Calculated properties

interstitial O near the interface of amorphous Al2O3 on amorphous In3GaZn2O8, 6.2 Å into the amorphous In3GaZn2O8 from interface 2, bonded to 1 In + 2 O at charge +2, bonded to 2 In + 1 Zn at charge -2
functional: r²SCAN
remark: one site in one model; a metastable level in HSE06; the glass itself may hold the carrier; the same calculation in HSE06 missed its lab check
transition level above valence band of amorphous In3GaZn2O8 (+1/0): 0.30 eV

interstitial O near the interface of amorphous HfO2 on amorphous In3GaZn2O8, 5.4 Å into the amorphous In3GaZn2O8 from interface 2, bonded to 2 O at charge +2, bonded to 2 In + 1 Zn at charge -2
functional: TASK
remark: one site in one model; the glass itself may hold the carrier; includes a wider rearrangement of the stack; the defect moves or rebonds away from this site; not converged with the cell's size; its depth differs with its charge; the same calculation in HSE06 missed its lab check
transition level above valence band of amorphous In3GaZn2O8 (0/-2): 0.32 eV